{"formula": "Al2 C3 Hf5", "sg": "#166", "xc": "DFT-r2SCAN", "density [g/cm³]": 10.35, "energy above competing phases [meV/atom]": 10, "cohesive energy [eV/atom]": 7.03, "states at Fermi level [per eV per atom]": 0.24}
{"formula": "Hf2 Li6 N6 Ti1", "sg": "#162", "xc": "DFT-HSE06", "theoretical least direct gap [eV]": 3.15, "theoretical band gap with spin-orbit coupling [eV]": 2.39}
{"formula": "Ru1 Tc1 V6(211) surface", "sg": "#139", "xc": "DFT-r2SCAN", "surface energy [J/m²]": 3.38}
{"formula": "Cu2 O3 Sr1(021) surface", "sg": "#65", "xc": "r2SCAN+U", "surface energy [J/m²]": 0.98}
{"formula": "Sc2Mo3O12", "sg": "Ia-3d", "xc": "derived from the study of a defect (r2SCAN, against HSE06's band edges), and from the study of self-trapping (r2SCAN, with the carrier's self-interaction removed)", "cost of replacing a hole by a proton [eV]": -1.91}
{"formula": "Mg12 Mo1 Te16 Zn3", "sg": "#121", "xc": "r2SCAN+rVV10", "remark": "the magnetic order is undecided", "net moment [μB per atom]": 0.12}
{"formula": "As3 Ga3 Hg1 Se2 Zn1", "sg": "#8", "xc": "r2SCAN+rVV10", "shear modulus [GPa]": 34, "Young's modulus [GPa]": 87}
{"formula": "La5InN4", "sg": "P63/mmc", "case": "(0001) surface", "xc": "DFT-r2SCAN", "surface energy [J/m²]": 1.00}
{"formula": "CuTaO3", "sg": "C2/m", "case": "(20-1) surface", "xc": "r2SCAN+U+rVV10", "remark": "perhaps lowered by a distortion", "surface energy [J/m²]": 0.89}
{"formula": "C1 Mg1 Sc2", "sg": "#156", "xc": "DFT-PBEsol", "volume [Å³ per atom]": 18.9}
{"formula": "Ca1 Na2 Si1", "sg": "#216", "xc": "DFT-r2SCAN", "density [g/cm³]": 1.95, "cohesive energy [eV/atom]": 2.37}
{"formula": "Ba2 Ir1 Ni1 O6", "sg": "#139", "xc": "r2SCAN+U", "mass that the first step gives off as O2 [%]": 3.6}
{"formula": "C1 O1 Sc2(10-10) surface", "sg": "#187", "xc": "DFT-r2SCAN", "adsorption energy of whole NH3 in r2SCAN [eV]": -1.10}
{"formula": "high-temperature germanium diselenide", "xc": "r2SCAN+rVV10", "volume [Å³ per atom]": 29.4}
{"formula": "Rh2 Sb1 Sc1 Te1 Zr1", "sg": "#115", "case": "hydrogen in an interstitial position", "xc": "the study of a defect (r2SCAN+rVV10, against HSE06's band edges)", "defect's formation energy in mid-gap, under the growth that favours it [eV]": 1.82}
{"formula": "CuMoO4-III", "sg": "P-1", "xc": "r2SCAN+U+rVV10", "density [g/cm³]": 5.65, "energy above competing phases [meV/atom]": -33}
{"formula": "BaIr2B2", "sg": "I4/mmm", "xc": "DFT-r2SCAN", "bulk modulus [GPa]": 109}
{"formula": "Gd1 Mg3 Mo6 N1 O15", "sg": "#156", "xc": "r2SCAN+U", "shear modulus [GPa]": 64, "Young's modulus [GPa]": 168}
{"formula": "yttrium orthoaluminate", "sg": "#206", "case": "site: Y1", "xc": "an estimate of Ce³⁺'s light (r2SCAN+U ΔSCF and a learned potential's force constants, scaled to measurement)", "estimated energy of Ce³⁺'s 5d-4f emission [eV]": 2.45}
{"formula": "Mg5 O7 Zn2(401) surface", "sg": "#12", "xc": "DFT-r2SCAN", "surface energy [J/m²]": 1.01}
{"formula": "Ba8 O87 P16 Ta16 Te1", "sg": "#146", "xc": "DFT-HSE06", "theoretical band gap [eV]": 2.96}
{"formula": "Ba3SnO5", "sg": "I4/mcm", "xc": "DFT-r2SCAN", "density [g/cm³]": 6.10, "cohesive energy [eV/atom]": 5.13}
{"formula": "Cr3O5", "sg": "Cmcm", "case": "(1-10) surface", "xc": "the study of a molecule's splitting in DFT (r2SCAN, on a path from the gas that only a learned potential relaxed)", "remark": "on (1−10)", "barrier to splitting gaseous H2O in r2SCAN [eV]": 0.00}
{"formula": "CsRb3Cd4Cl12", "sg": "Pm", "xc": "DFT-HSE06", "theoretical least direct gap [eV]": 3.49, "theoretical band gap with spin-orbit coupling [eV]": 3.48}
{"formula": "Pd3 Zn1", "sg": "#221", "xc": "DFT-r2SCAN", "density [g/cm³]": 11.00, "cohesive energy [eV/atom]": 3.76, "states at Fermi level [per eV per atom]": 0.999}
{"formula": "C1 Si3", "sg": "#122", "xc": "HSE06+D3", "energy of formation [eV per atom]": 0.07}
{"formula": "Mg5Ni2O8", "sg": "Immm", "xc": "r2SCAN+U", "net moment [μB per atom]": 0.00}
{"formula": "NiCu10ZnGe4", "sg": "P21/m", "xc": "DFT-HSE06", "volume [Å³ per atom]": 12.8}
{"formula": "Al2 Ba1 La9 N8", "sg": "#129", "xc": "DFT-r2SCAN", "energy of formation [eV per atom]": -1.29}
{"formula": "H5 N8 O2 Re3 W2", "sg": "#8", "xc": "DFT-HSE06", "theoretical least direct gap [eV]": 2.61}
{"formula": "Mg3 N4 W1", "sg": "#121", "xc": "r2SCAN+rVV10", "volume [Å³ per atom]": 12.8}
{"formula": "Ag2 Cd1 Cu2 Mg1 Si2 Te8", "sg": "#1", "xc": "a search for surface states (r2SCAN+rVV10)", "theoretical part of the gap that surface states fill [eV]": 0.03, "theoretical reach of filled surface states into the gap [eV]": 0.02, "theoretical reach of empty surface states into the gap [eV]": 0.01}